DFT results

We ran r2SCAN on an In atom (neighbours O at 2.07, 2.14, 2.32 and 2.52 Å; H at 1.69 Å; nearest metal Zn at 3.17 Å; 1.69 Å from the defect) at an O vacancy holding two H (charge 0; as two H on metals; the missing O was bonded to 2 In and 2 Zn; nearest metals In at 2.0 Å, Zn at 2.2 Å, In at 2.3 Å, Zn at 2.5 Å and Zn at 3.5 Å) in underdense amorphous InGaZnO4 of density 5.53 g/cm³ (remark: such values missed their lab check, which had only other elements; a learned potential made the glass) and found that its quadrupole coupling C_Q of ¹¹⁵In is -612 MHz and its field-gradient asymmetry η is 0.50.